Computed values

compound; symmetry; functional; enthalpy of formation [eV/atom]
hexagonal TaWSe2Te2; P-6m2; optB88-vdW; -0.37